PBE gives a (11-20)-oriented surface of ordered In0.4Ga0.2Al0.4Sb [R3m, rhombohedral] (d_slab = 4.5 Å) a mean distance to the nearest neighbour of 2.704 Å, a distance between the film's outermost nuclei of 3.165 Å and a shortest distance between two atoms of 2.642 Å.

r2SCAN predicts that a (010)-oriented surface of ordered Sc0.5In0.5N [C2/m, monoclinic] (d_slab = 4.8 Å) has a mean distance to the nearest neighbour of 2.183 Å, a distance between the film's outermost nuclei of 3.330 Å and a shortest distance between two atoms of 2.047 Å.

PBEsol gives a (11-20)-oriented surface of PbSnTe2 [R-3m, rhombohedral] (d_slab = 9.0 Å) a mean distance to the nearest neighbour of 2.983 Å, a distance between the film's outermost nuclei of 6.953 Å and a shortest distance between two atoms of 2.957 Å.

PBEsol gives a two-dimensional crystal of CdGeCl6 a mean distance to the nearest neighbour of 2.350 Å, a height between the outermost atoms of 2.731 Å, a lattice constant a of 6.326 Å and a mean distance from Cl to its 2 nearest neighbours of 2.460 Å.

LDA gives a (001)-oriented surface of Co2NiSi6 [Immm, orthorhombic] (d_slab = 16.8 Å) a mean distance to the nearest neighbour of 2.280 Å, a distance between the film's outermost nuclei of 15.04 Å and a shortest distance between two atoms of 2.243 Å.

PBEsol gives a (010)-oriented surface of CsGaSe3 [P21/c, monoclinic] (d_slab = 19.2 Å) a mean distance to the nearest neighbour of 2.629 Å, a distance between the film's outermost nuclei of 17.54 Å and a shortest distance between two atoms of 2.377 Å.

PBE predicts that a (11-20)-oriented surface of ordered Ta0.5Nb0.5C [R-3m, rhombohedral] (d_slab = 9.5 Å) has a mean distance to the nearest neighbour of 2.167 Å, a distance between the film's outermost nuclei of 7.931 Å and a shortest distance between two atoms of 2.085 Å.

PBEsol gives the (100) surface of TiNbO4 [I-4m2] (7.8 Å film) a mean distance to the nearest neighbour of 1.875 Å, a distance between the film's outermost nuclei of 6.189 Å and a shortest distance between two atoms of 1.777 Å.

PBE predicts that a (100)-oriented surface of HfTi5N6 [C2/m, monoclinic] (d_slab = 12.9 Å) has a mean distance to the nearest neighbour of 2.093 Å, a distance between the film's outermost nuclei of 10.90 Å and a shortest distance between two atoms of 2.026 Å.

PBEsol gives the (11-20) surface of CdMgSSe [R3m] (8.3 Å film) a mean distance to the nearest neighbour of 2.463 Å, a distance between the film's outermost nuclei of 6.994 Å and a shortest distance between two atoms of 2.384 Å.

PBEsol gives a film with its surfaces parallel to the (110) planes of Co2Pd (approx. thickness: 7 Å, orientation: {100} (parent cubic basis), substitution: Cu for outermost Pd) a mean distance to the nearest neighbour of 2.369 Å, a height between the outermost atoms of 5.439 Å and a distance from a replaced site to the nearest atom of the rest of the film of 2.528 Å.

PBE predicts that a (110)-oriented surface of ordered Ge0.5Si0.5O2 [C2221, orthorhombic] (d_slab = 5.1 Å) has a mean distance to the nearest neighbour of 1.679 Å, a distance between the film's outermost nuclei of 2.412 Å and a shortest distance between two atoms of 1.644 Å.

PBE predicts that a (010)-oriented surface of AlNbO4 (aluminum orthoniobate) [Cmmm, orthorhombic] (d_slab = 13.2 Å) has a mean distance to the nearest neighbour of 1.916 Å, a distance between the film's outermost nuclei of 12.59 Å and a shortest distance between two atoms of 1.853 Å.

r2SCAN gives a (0001)-oriented surface of MgCuO3 [R-3, rhombohedral] (d_slab = 4.6 Å) a mean distance to the nearest neighbour of 1.904 Å, a distance between the film's outermost nuclei of 2.990 Å and a shortest distance between two atoms of 1.901 Å.

PBEsol predicts that the (010) surface of orthorhombic MgGeN2 [Pna21] (13.3 Å film) has a mean distance to the nearest neighbour of 1.888 Å, a distance between the film's outermost nuclei of 11.91 Å and a shortest distance between two atoms of 1.748 Å.

rev-vdW-DF2 gives a two-dimensional crystal of Sn3SiGeC3 [P3m1, trigonal] (2-layer-thick film) a mean distance to the nearest neighbour of 2.045 Å, a height between the outermost atoms of 26.38 Å and a mean spacing of the layers of 14.86 Å.